We ran r²SCAN+rVV10 on Al<sub>2</sub>Se<sub>2</sub>S [C2/m] and found that its hole density of states mass is 2.2 m_e, its effective density of valence states at 300 K is 8e+19 per cm³ and its distance to the next valence band is 0.24 eV. When SrPd<sub>5</sub>P<sub>2</sub> [Immm] is calculated with DFT (r2SCAN), the reflectance (450 nm) is 43 %, the reflectance (550 nm) is 47 %, the reflectance (633 nm) is 46 % and the reflectance (650 nm) is 46 %. We ran r²SCAN+rVV10 on C<sub>10</sub>H<sub>8</sub>Br<sub>2</sub>Fe [P2<sub>1</sub>] and found that its nearest neighbours (C–H) is 1.08 Å, its nearest neighbours (C–C) is 1.42 Å, its nearest neighbours (C–Br) is 1.88 Å and its nearest neighbours (Fe–C) is 2.02 Å. We ran DFT (r2SCAN) on V3N2 [R-3c] and found that its unscreened plasma energy of free electrons is 3.41 eV, its least unscreened plasma energy over polarisations is 3.35 eV, its plasmonic quality −ε1/ε2 at 633 nm is 0.07, its sunlight absorbed by an opaque piece is 40 %, its daylight through a 10 nm film is 20 % and its mean interband ε2 from 800 to 2500 nm is 46. We ran r²SCAN+U+rVV10 on SrNi<sub>2</sub>Te<sub>3</sub>O<sub>8</sub>Cl<sub>2</sub> [P2<sub>1</sub>/c] and found that its hole mass (at 23° from the normal to the bc plane) is 4.2 m_e, its hole mass (along b) is 6.1 m_e and its hole mass (at 6° from [10−1]) is 8.0 m_e. We ran r²SCAN+rVV10 on La6BiTe5 [C2/m] and found that its elastic constant (C46) is 26.7 GPa. When PuGa<sub>3</sub> [R-3m] is calculated with DFT (r2SCAN), the states at Fermi level with spin-orbit coupling is 0.63 per eV per atom. We ran DFT (r2SCAN) on Ti<sub>2</sub>FeCoRh<sub>2</sub>Al<sub>2</sub> [P-4m2] (remark: metallic, and in good metals electrons carry most of the heat) and found that its bulk over shear modulus is 1.70, its longitudinal sound speed is 6.96 km/s, its transverse sound speed is 4.00 km/s, its mean sound speed is 4.44 km/s, its Debye temperature is 561 K and its minimum lattice thermal conductivity is 1.5 W/(m K). When La<sub>2</sub>Pt<sub>3</sub>Si<sub>5</sub> [Ibam] is calculated with DFT (r2SCAN), the volume is 18.1 Å³ per atom. When C<sub>14</sub>H<sub>20</sub>CuN<sub>4</sub>O<sub>12</sub>Zn [P-1] is calculated with r²SCAN+rVV10, the mean Bader charge (N) is -1.12 e, the mean Bader charge (H) is 0.32 e, the mean Bader charge (Cu) is 1.11 e, the mean Bader charge (Zn) is 1.41 e, the mean Bader charge (C) is 0.72 e and the mean Bader charge (O) is -1.22 e. When Sr2Rh12Ge7 [P-6] is calculated with DFT (r2SCAN), the electrons per atom (filled shells, Rh 4d) is 8.4, the band centre from the Fermi level (filled shells, Rh 4d) is -2.55 eV, the electrons per atom (filled shells, Ge 4s) is 1.4, the band centre from the Fermi level (filled shells, Ge 4s) is -9.44 eV, the electrons per atom (filled shells, Ge 4p) is 2.7 and the band centre from the Fermi level (filled shells, Ge 4p) is -3.90 eV. When La3PdSi3 [Imm2] is calculated with DFT (r2SCAN), the log moment slope with log volume is 1.91 and the hydrostatic bulk modulus is 72.9 GPa. When MgZn<sub>2</sub>TeO<sub>6</sub> [C2/c] is calculated with DFT (r2SCAN), the distance to the next valence band is 0.00 eV. When Ca<sub>2</sub>ZrO<sub>4</sub> [Pbam] is calculated with DFT (r2SCAN), the electrons per atom (filled shells, Zr 4d) is 1.8, the band centre from the valence band top (filled shells, Zr 4d) is -2.62 eV, the electrons per atom (filled shells, O 2p) is 5.2 and the band centre from the valence band top (filled shells, O 2p) is -1.56 eV. When Na2U2HfS6 [C2/m] is calculated with hybrid DFT (HSE06), the calculated least direct gap is 0.54 eV. We ran r²SCAN+rVV10 on CsRbPtTe<sub>2</sub> [Imm2] and found that its electrons per atom (filled shells, Te 5s) is 1.8, its band centre from the valence band top (filled shells, Te 5s) is -10.90 eV, its electrons per atom (filled shells, Te 5p) is 4.7 and its band centre from the valence band top (filled shells, Te 5p) is -2.27 eV.